Calculated properties

According to harmonic transition-state theory on RPBE//rev-vdW-DF2, TiCl* dissociation to Ti* + Cl* at the Si/Ti-terminated Ti$_{5}$Si$_{3}$(0001) surface (remark: the program warned about an electronic state) has a log10(k$_{rev}$/s⁻¹) at 300 °C, per site at unit coverages of 6.7. According to r2SCAN, manganese-doped R3m InGaZnO$_{4}$ with a dopant concentration of 1.4×10²¹ cm⁻³ (11.1% of the zinc sites) (gallium and zinc occupying different crystal layers, neutral dopant superlattice, r2SCAN cell parameters of the undoped host, SOC excluded) (remark: not checked against measurements; one dopant per cell can't show mixed charge states) has a number of itinerant carriers in the host bands per dopant of 0.00.